Computed values

Crystal  Symmetry  Case  Method  Remark  Result
TaN  P63/mmc  at 1.5 GPa  DFT (PBEsol)  -  average DOS within approximately ±0.2 eV of the Fermi level 0.259 states/eV per atom; mean carrier speed at the Fermi energy 4.867 10⁵ m/s
rhombohedral Sc3Ag3VSe8  R-3m  -  PET-OMat-S (machine-learned potential)  without LO-TO splitting  ω_max(Γ) 258 cm⁻¹
triclinic C8H12N4  P-1  -2.4% [001] uniaxial strain  HSE06+D3  -  computed bandgap 4.79 eV
LuTi3C3  Cc  -  r2SCAN meta-GGA  -  mean Ti-site bond distance (CN = 3) 2.121 Å
orthorhombic Sc4SnSe3  Cmmm  biaxial ε∥ = -2.25%, (010) plane  r2SCAN meta-GGA  -  unit-cell edge length a 7.746 Å; lattice parameter b 11.25 Å; cell parameter along the c axis 3.834 Å; density ρ 5.323 g/cm3; avg. NN distance rNN 2.712 Å; shortest Sc–neighbor distance in the first coordination shell 2.674 Å
orthorhombic Co6RuNi  Pmm2  -  r2SCAN meta-GGA  -  average DOS within approximately ±0.2 eV of the Fermi level 0.864 states/eV per atom; degree of spin polarisation around EF -54.20 %; highest spin magnetic moment among all atomic sites 1.915 μ_B
monoclinic Cu2CdSiS2Te2  C2  -  SevenNet-0 (machine-learned potential)  -  B0 54 GPa
Fe5Co6Ga  Cmmm  +1.5% shear strain between [001] and [010]  DFT (PBEsol)  -  avg. NN distance rNN 2.404 Å; shortest Fe–neighbor distance in the first coordination shell 2.384 Å; longest Fe–neighbour distance in the first coordination sphere 2.464 Å
Mg2GdAg  I4/mmm  -  r2SCAN meta-GGA  -  average DOS within approximately ±0.4 eV of the Fermi level 0.448 states/eV per atom; highest spin magnetic moment among all atomic sites 7.467 μ_B
Ba3GaAlSn2  Imm2  -  HSE06 hybrid DFT  -  volume per atom 35.5 Å3/atom
KNbO3  Amm2  at 2.5 GPa  HSE06 hybrid DFT  -  computed bandgap 3.46 eV
tetragonal RbKMgSnTe4  P4222  -  DFT (PBEsol)  -  energy relative to the ordered I222 structure 50.81 meV atom⁻¹; hole effective mass mh* harmonically averaged over directions 0.738 m_e
Er2Zr2O7  C2/m  -  HSE06 hybrid DFT  -  highest spin magnetic moment among all atomic sites 2.955 μ_B
tetragonal CaRu2BSi2  P4/mmm  -  DFT (PBEsol)  without LO-TO splitting  ω_max(Γ) 608 cm⁻¹
HgCd4Te5  R3m  -  DFT-LDA  -  B0 45 GPa
tetragonal ordered Hf0.5Ti1.5N  P4mm  +2.25% [001] uniaxial strain  r2SCAN+SOC  -  volume per atom 13.2 Å3/atom